compound & space group & functional & electronic density of states near the Fermi level (within about 0.2 eV) [states/eV per atom] & shear modulus (VRH average) [GPa] & Young's modulus E in the Hill approximation [GPa] & elastic modulus C$_{11}$ [GPa] & elastic modulus C$_{12}$ [GPa] & elastic modulus C$_{13}$ [GPa] \\
\hline
YRh$_{2}$NiB & P4/mmm & PBEsol & 0.064 & 85.78 & 223.8 & 361.6 & 121.2 & 108.0 \\